* La2Pd2Si3Ge (Amm2): DFT-HSE06 average volume per atom 19.8 Å^3/atom
* intermetallic IrCo7Ni2 (C2/m): MACE-MPA-0 (machine-learned potential) average volume per atom 11.4 Å^3/atom